{"compound": "SiC", "space_group": "P63mc", "system": "P on Si's site at the quadruple Shockley stacking fault (4,4) on (0001), 4H polytype, Zhdanov numbers counted towards the Si face, charge +1", "method": "HSE06 on r2SCAN geometries (VASP)", "remark": "not checked against measurements; uncertain by about 0.01 eV from the potential step across the fault", "segregation energy (on the site nearest the fault plane, negative if bound, from the bulk's cubic site, from the side of the polar fault on which the guest's energy is lower) [eV]": 0.174, "segregation energy (on the lowest site near the fault, negative if bound, from the bulk's cubic site, from the side of the polar fault on which the guest's energy is lower) [eV]": 0.099}